Calculated properties

Formula & System & Method & Remark & I$_{IR}$ per cell (in-plane, x + y) [km/mol] \\
\hline
α-cristobalite SiO2(101) with 4.9 single silanols per nm² & band of the Si-O stretch of OH bonded to Si (2 modes per cell) at the reacting site before the step Mg-O-H* + Hf(NMe2)4 → Mg-O-Hf(NMe2)3* + HNMe2 (earlier: MgCp2 binds at O-H and loses Cp as CpH, then H2O replaces the grafted group's Cp with OH, releasing CpH), 1.6 nm² cell & PBEsol & not checked against measurements; other bonds also changed, which the equation doesn't show; rough, from few k-points & 230 \\